Computed values

1. amorphous InGaZnO4, H atom (of a hydroxyl; nearest O at 0.993 and 1.77 Å; its O has Ga at 1.87 Å (which has 4 O), In at 2.27 Å (5 O)) at an O vacancy holding two H (charge +2; as one H on metal and a hydroxyl; the missing O was bonded to 3 In and 1 Ga; nearest metals In at 2.1 Å, In at 2.2 Å, Ga at 2.3 Å, In at 2.4 Å and Ga at 3.4 Å): HSE06 on r2SCAN geometries (remark: such values missed their lab check, which had only other elements; a learned potential made the glass) nuclear quadrupole coupling constant C_Q of ²H 0.216 MHz, quadrupole asymmetry parameter η 0.01
2. bare W(110) surface, surface W atom (bonded to H and 10 W; level with the adsorbate-free surface's top heavy atom; one of 2 alike) beside reacted Hf(NMe2)4 (split into C8H23HfN4 (on W) and H (on W)), surface coverage 0.88 nm⁻²: r2SCAN+rVV10 (remark: other products may be lower) bond length d(W-H) 1.90 Å, shortest W–W bond length 2.68 Å, maximum W–W bond length 3.16 Å
3. short-circuited CoAl(001)/wz-Al0.67Sc0.33N(0001)/CoAl(001) heterostructure with each electrode terminated by its Al plane, 8 cation layers thick, ordered alloy with zigzag minority-cation chains, CsCl-type CoAl strained to match the film, abrupt interfaces, single domain: LDA on r2SCAN+rVV10 geometries (remark: the same calculation in r2SCAN+rVV10 missed its lab check; sensitive to spin; includes any change in the interface's bonding) electron barrier change ΔΦ_n upon polarization switching (away from the electrode minus toward it) -0.79 eV
4. amorphous Al2O3 with 7.2×10¹⁴ OH/cm², MoCl5 adsorbed on a full inhibitor layer of (dimethylamino)dimethyl(octyl)silane (bound by SiMe2(nOct)(NMe2) + H* → SiC10H23* + C2H7N; 2.7 per nm²), less one molecule per cell,, surface cell area 1.11 nm²: r2SCAN+rVV10 (remark: energies may be too low, as the slab itself rearranged; it binds more strongly between the inhibitors; one patch of a glass that a learned potential made; the slab has a lower form) d_min(Cl_molecule–H_surface) 2.26 Å, height of the precursor Mo atom above the topmost heavy atom of the undisturbed layer -2.4 Å, net charge of the adsorbed molecule by Bader charge analysis -0.07 e
5. C5H5 adsorbate layer on the iridium (211) surface, supercell area of 1.09 nm²: rev-vdW-DF2 work function at an adsorbate density of 3.7 nm⁻² 3.67 eV, average Bader charge per adsorbate at a coverage of 3.7 nm⁻² -0.30 e
6. bare Si(100) slab with p(2×2) dimer buckling, C atom (in C9H24HfN3; bonded to 3 H and N; one of 3 alike) of the adsorbed product of the step Hf(NEtMe)4 → Hf(NEtMe)3* + NEtMe*, surface coverage 0.85 nm⁻²: PBEsol ΔSCF on r2SCAN+rVV10 geometries (remark: not checked against measurements; the product may have lower forms) carbon 1s core-level shift (CLS) from the C site with 3 H and one N as nearest neighbours in an isolated Hf(NEtMe)4 molecule 0.13 eV
7. monoclinic HfO2 (P21/c), S on O's site next to Sr on Hf's site, charge +4, at a 3-fold site of O, C1 symmetry, local vibrational mode: the 2nd highest of 3, mainly a stretch of O-S: r²SCAN (remark: its lab check passed, but had no case like this) isotopic shift of the harmonic frequency on replacing the defect's ³²S with ³⁴S -9.1 cm-1, Δω_harm (¹⁶O → ¹⁸O at an O site 1.55 Å from the defect S) -27.3 cm-1
8. an O vacancy with added N near the interface of amorphous Al2O3 on amorphous In3GaZn2O8, 0.4 Å into the amorphous Al2O3 from interface 1: r²SCAN (remark: one site in one model; the same calculation in HSE06 missed its lab check) Fermi level above the amorphous In3GaZn2O8 VBM at which charge states +2 and +1 have equal formation energy 0.59 eV, Fermi level above the amorphous In3GaZn2O8 VBM at which charge states +1 and -1 have equal formation energy 0.64 eV
9. WSi2 (I4/mmm), randomly located hydrogen interstitial defects (H_i), N_defects/N_sites = 5.8/100: PBEsol r.m.s. atomic displacement √⟨u²⟩ relative to the lattice sites 0.06 Å, largest principal strain against the perfect crystal at equal volume (in any cell, uncertain by up to 2 points) 0.2 %, average number of Si neighbors per interstitial atom 2, average number of W neighbors per interstitial atom 2
10. NiAl (Pm-3m), Cr-for-Al substitution: r2SCAN + defect scattering theory (remark: not checked against measurements) residual resistivity per atomic percent in the dilute limit 6.08 μΩ cm per at.%
11. amorphous In-Ga-Zn oxide (In:Ga:Zn = 4:1:1), In atom (bonded to 6 O at 2.05 to 2.27 Å), defect-free, quenched sample 2: LAK on r2SCAN geometries (remark: such values missed their lab check, which had only other elements; a learned potential made the glass) ¹¹⁵In nuclear quadrupole coupling constant (C_Q) -133 MHz
12. adsorbed Nb(CH3)2Cl on Si-terminated NbSi2(10-12): rev-vdW-DF2 (remark: this method missed its lab check; the surface itself rearranges) E_form using solid Nb and CH4, HCl and H2 gases as references -0.82 eV
13. clean, distorted cubic TaN(100) surface, C atom (bonded to 3 F and C; one of 2 alike) of intact adsorbed hexafluoroacetylacetone (enol), surface coverage 0.65 nm⁻²: r2SCAN ΔSCF on r2SCAN+rVV10 geometries (remark: not checked against measurements; the thin slab distorts; the surface is metastable, as it has a lower form; the slab is probably too thin, so it may be 0.4 eV off) core-level C 1s binding-energy shift (relative to C bonded to 3 F and C in gaseous Hhfac, 1.34, 1.34, 1.34 and 1.52 Å from its heavy neighbours, after adding the adsorbate-free surface's work function) -3.48 eV, initial-state part of the C 1s shift (relative to C bonded to 3 F and C in gaseous Hhfac, 1.34, 1.34, 1.34 and 1.52 Å from its heavy neighbours, after adding the adsorbate-free surface's work function) -1.30 eV, final-state (screening) part of the C 1s shift (relative to C bonded to 3 F and C in gaseous Hhfac, 1.34, 1.34, 1.34 and 1.52 Å from its heavy neighbours, after adding the adsorbate-free surface's work function) -2.18 eV
14. alpha-quartz SiO2 (P3221), Hg on Si's site, net spin 0 μB at charge 0 and 1 μB at charge -1, in a metastable form at charge 0: r2SCAN + one-dimensional multiphonon theory with HSE06 coupling (remark: a lower electronic state was found; one vibration describes it poorly; other routes probably dominate; depends on where the coupling is taken; such values missed their lab check badly, and real capture can be far faster) direct multiphonon hole capture cross-section at 300 K, charge state -1 8.1e-16 cm²
15. amorphous In-Ga-Zn oxide (In:Ga:Zn = 4:2:3), O atom (bonded to 2 In and 1 Ga; 2.80 Å from the defect) at an O vacancy holding one H (charge +1; as H on metal; the missing O was bonded to 1 In, 1 Ga and 1 Zn; nearest metals Ga at 1.8 Å, In at 2.1 Å, Zn at 2.4 Å, In at 3.2 Å and Zn at 3.3 Å): r²SCAN (remark: not checked against measurements; a learned potential made the glass; without the cell's charged background, about 0.2 eV higher per unit of positive charge; with the core hole its sign may differ) initial-state ΔBE(O 1s) vs. the O mean in the defect-free film 0.38 eV, O 1s BE shift (initial state only, same atom, defective minus pristine) 0.26 eV
16. the gas-phase dissociative electron attachment e⁻ + Hf(SH)4 → Hf(SH)3 + SH⁻: r2SCAN-D4//ωB97X-D3(BJ) (remark: not checked against measurements) thermodynamic threshold (T = 0 K) 1.88 eV